Calculations on Sr4Ni3PdIn4 in Pm (-2% biaxial strain in the (010) plane) with PBEsol yield a calculated band gap Eg of 0.00 eV.
Calculations on Sc2MnAgC in P4/mmm (+1.5% shear strain between [001] and [110]) with PBEsol+DMFT yield a max. long-lived d moment (PM state) of 2.527 μB and a largest instantaneous d-electron local moment of 2.959 μB.
Calculations on Os9O10 in P-1 with r2SCAN yield a N(E) within ~0.4 eV of EF of 0.584 states/eV per atom.
With rev-vdW-DF2, we obtain for GeSb4Se7 in P-3m1 (at 2 GPa) a cell volume per atom of 25.2 A^3/atom.